Computed values

Q: What does r²SCAN give for the point defect Ta$_\text{i}$ in monoclinic HfO$_{2}$ (in its lowest form at each charge) (remark: not checked against measurements)?
A: The lowest principal value of the elastic dipole (positive if it expands the crystal) (charge +1, Fermi level at the valence band top) is 9.1 eV, the middle principal value of the elastic dipole (positive if it expands the crystal) (charge +1, Fermi level at the valence band top) is 20.8 eV and the highest principal value of the elastic dipole (positive if it expands the crystal) (charge +1, Fermi level at the valence band top) is 23.6 eV.